reaction MoO2(acac)2* → MoO2(CH3C(O)CC(CH3)O)(acac)* + H* on Mo(110) precovered with 9.1 NH per nm², 1.75 nm² cell, acac: acetylacetonate by harmonic transition-state theory on optB88-vdW//rev-vdW-DF2 (remark: the same calculation in rev-vdW-DF2 missed its lab check on clean surfaces' barriers; the layer has a lower arrangement that the search missed; the layer rearranges into a higher form than its reference, and a lower one may exist; any barrier to entering the layer is left out; may be too fast, as any rise to the separated fragments isn't counted) -> base-10 logarithm of the reaction probability per incident gas molecule at 300 °C, if not blocked by the layer 0.0